DFT results

monoclinic HfO2, iridium replacing hafnium, charge +2, spin 3/2, about C1 symmetry, nucleus: O with 1 Ir at 1.88 Å and 2 Hf at 2.29 to 2.33 Å, 1.88 Å from the atom with the most spin / hybrid DFT (HSE06) (remark: the ground state is unsure) / isotropic ¹⁷O hyperfine constant A_iso: -10.3 MHz / A_dip(¹⁷O) (A∥ = A_iso + 2A_dip): -10.8 MHz / ¹⁷O quadrupole coupling constant: -5.09 MHz / nuclear quadrupole coupling asymmetry η: 0.41 / Voronoi atomic spin population ρ: 0.360 electrons / l = 0 projected spin population in the atom's PAW sphere: 0.006 electrons
cubic Y2O3, yttrium monovacancy adjacent to nitrogen replacing oxygen, charge +1, spin 1/2, on the Y site with 6 O at a mean 2.28 Å, about C1 symmetry, nucleus: O with 4 Y at 2.27 to 2.33 Å, 3.84 Å from the atom with the most spin, mean of 2 alike / PBEsol on HSE06 geometries / isotropic ¹⁷O hyperfine constant A_iso: -1.90 MHz / A_dip(¹⁷O) (A∥ = A_iso + 2A_dip): -1.45 MHz / ¹⁷O quadrupole coupling constant: -0.79 MHz / Voronoi atomic spin population ρ: 0.010 electrons
alpha-Al2O3 (R-3c), gallium replacing aluminum adjacent to calcium replacing aluminum, charge 0, spin 1/2, about C1 symmetry, nucleus: O with 2 Al at 1.87 to 1.93 Å, 1 Ga at 1.93 Å and 1 Ca at 2.15 Å, 2.18 Å from the atom with the most spin / DD-PBE0 on HSE06 geometries / isotropic ¹⁷O hyperfine constant A_iso: -66.1 MHz / A_dip(¹⁷O) (A∥ = A_iso + 2A_dip): -61.0 MHz / ¹⁷O quadrupole coupling constant: -5.35 MHz / Voronoi atomic spin population ρ: 0.359 electrons
rutile GeO2 (P42/mnm), Ag on Ge's site, charge 0, spin 1/2, about D2h symmetry, nucleus: O with 2 Ge at 1.86 to 1.90 Å and 1 Ag at 1.97 Å, 1.97 Å from the atom with the most spin, mean of 4 alike / hybrid DFT (HSE06) / isotropic ¹⁷O hyperfine constant A_iso: -18.8 MHz / A_dip(¹⁷O) (A∥ = A_iso + 2A_dip): -7.27 MHz / ¹⁷O quadrupole coupling constant: 10.3 MHz / nuclear quadrupole coupling asymmetry η: 0.43 / Voronoi atomic spin population ρ: 0.038 electrons / l = 0 projected spin population in the atom's PAW sphere: 0.003 electrons
monoclinic ZrO2, beryllium replacing zirconium, charge -1, spin 1/2, about C1 symmetry, nucleus: O with 3 Zr at 2.06 to 2.12 Å, 2.86 Å from the atom with the most spin / PBEsol on HSE06 geometries (remark: this charge is never the stable one) / isotropic ¹⁷O hyperfine constant A_iso: -3.91 MHz / A_dip(¹⁷O) (A∥ = A_iso + 2A_dip): -3.79 MHz / ¹⁷O quadrupole coupling constant: -0.79 MHz / Voronoi atomic spin population ρ: 0.022 electrons
zircon-type HfSiO4, hydrogen at an interstitial site adjacent to silicon on the hafnium site, charge 0, spin 1/2, about C1 symmetry, nucleus: O with 1 H at 0.98 Å, 1 Si at 1.64 Å and 1 Hf at 2.28 Å, 2.87 Å from the atom with the most spin / r²SCAN on HSE06 geometries (remark: this charge is never the stable one; in a test radical the isotropic part was over 25% off the all-electron value) / isotropic ¹⁷O hyperfine constant A_iso: -41.9 MHz / A_dip(¹⁷O) (A∥ = A_iso + 2A_dip): -5.12 MHz
hafnium zirconium oxide (HfZrO4) (Pc), yttrium replacing hafnium adjacent to lanthanum replacing hafnium, polar orthorhombic phase, Hf and Zr in alternate (001) planes, charge -1, spin 1/2, about C1 symmetry, nucleus: O with 1 O at 2.13 Å, 1 Hf at 2.19 Å, 2 Zr at 2.19 to 2.28 Å and 1 Y at 2.38 Å, 2.13 Å from the atom with the most spin / PBEsol on HSE06 geometries (remark: this charge is never the stable one) / isotropic ¹⁷O hyperfine constant A_iso: -45.9 MHz / A_dip(¹⁷O) (A∥ = A_iso + 2A_dip): -54.4 MHz / ¹⁷O quadrupole coupling constant: -5.27 MHz / Voronoi atomic spin population ρ: 0.346 electrons
wurtzite ZnO (P63mc), Ag on Zn's site next to a vacancy of Zn, charge +1, spin 1, about C1 symmetry, nucleus: O with 3 Zn at 2.02 to 2.03 Å, 3.65 Å from the atom with the most spin / r²SCAN on HSE06 geometries (remark: the ground state is unsure; in a test radical the isotropic part was over 25% off the all-electron value) / isotropic ¹⁷O hyperfine constant A_iso: -31.4 MHz / A_dip(¹⁷O) (A∥ = A_iso + 2A_dip): -37.7 MHz
quartz (SiO2) (P3_221), tin replacing silicon adjacent to aluminum replacing silicon, charge 0, spin 1/2, about C1 symmetry, nucleus: O with 1 Al at 1.82 Å and 1 Sn at 1.98 Å, with the most spin / hybrid DFT (HSE06) (remark: HSE06, which gave the structure, may spread the hole too far) / isotropic ¹⁷O hyperfine constant A_iso: -41.4 MHz / A_dip(¹⁷O) (A∥ = A_iso + 2A_dip): -113 MHz / ¹⁷O quadrupole coupling constant: -11.3 MHz / nuclear quadrupole coupling asymmetry η: 0.72 / Voronoi atomic spin population ρ: 0.758 electrons / l = 0 projected spin population in the atom's PAW sphere: 0.011 electrons
beta-Ga2O3 (C2/m), lithium replacing gallium adjacent to calcium replacing gallium, charge 0, spin 1/2, on the Ga site with 4 O at a mean 1.84 Å and the Ga site with 6 O at a mean 2.00 Å, about C1 symmetry, nucleus: O with 3 Ga at 1.84 to 1.94 Å, 2.57 Å from the atom with the most spin / PBEsol on HSE06 geometries / isotropic ¹⁷O hyperfine constant A_iso: -4.93 MHz / A_dip(¹⁷O) (A∥ = A_iso + 2A_dip): -3.33 MHz / ¹⁷O quadrupole coupling constant: 6.91 MHz / Voronoi atomic spin population ρ: 0.019 electrons
anatase (TiO2), fluorine replacing oxygen adjacent to aluminum replacing titanium, charge +1, spin 1/2, about C1 symmetry, nucleus: O with 3 Ti at 1.91 to 2.00 Å, 2.71 Å from the atom with the most spin / DD-PBE0 on HSE06 geometries (remark: a lower, rearranged state exists) / isotropic ¹⁷O hyperfine constant A_iso: -8.48 MHz / A_dip(¹⁷O) (A∥ = A_iso + 2A_dip): -8.03 MHz / ¹⁷O quadrupole coupling constant: -1.12 MHz / Voronoi atomic spin population ρ: 0.047 electrons
zircon-type ZrSiO4, oxygen monovacancy adjacent to lanthanum replacing zirconium, charge 0, spin 1/2, about Cs symmetry, nucleus: O with 1 Si at 1.63 Å and 2 Zr at 2.13 to 2.34 Å, 3.3 Å from the atom with the most spin, mean of 2 alike / DD-PBE0 on HSE06 geometries (remark: this charge is never the stable one) / isotropic ¹⁷O hyperfine constant A_iso: -4.12 MHz / A_dip(¹⁷O) (A∥ = A_iso + 2A_dip): -1.76 MHz / Voronoi atomic spin population ρ: 0.021 electrons
A-La2O3, oxygen monovacancy adjacent to zirconium replacing lanthanum, charge 0, spin 1/2, on the O site with 4 La at a mean 2.39 Å, about Cs symmetry, nucleus: O with 1 Zr at 2.06 Å and 3 La at 2.37 to 2.46 Å, 2.06 Å from the atom with the most spin, mean of 2 alike / hybrid DFT (HSE06) (remark: this charge is never the stable one) / isotropic ¹⁷O hyperfine constant A_iso: -1.84 MHz / A_dip(¹⁷O) (A∥ = A_iso + 2A_dip): -4.06 MHz / Voronoi atomic spin population ρ: 0.054 electrons / atomic p spin population ρp (PAW sphere): 0.015 electrons
MgO (Fm-3m), Ga on Mg's site next to a vacancy of Mg, charge 0, spin 1/2, about Cs symmetry, nucleus: O with 5 Mg at 2.13 to 2.23 Å, with the most spin / PBEsol on HSE06 geometries (remark: HSE06, which gave the structure, may spread the hole too far) / isotropic ¹⁷O hyperfine constant A_iso: -22.3 MHz / A_dip(¹⁷O) (A∥ = A_iso + 2A_dip): -67.7 MHz / ¹⁷O quadrupole coupling constant: -7.86 MHz / Voronoi atomic spin population ρ: 0.464 electrons